Calculated properties

crystal  system  functional  remark  Δr_max(O) from the ideal site [Å]
perovskite superlattice with BaTiO3 and BaZrO3 layered parallel to the (110) plane  fully relaxed P4mm cell, repeat of 1 + 1 cation layers  r2SCAN+rVV10  not checked against measurements  0.07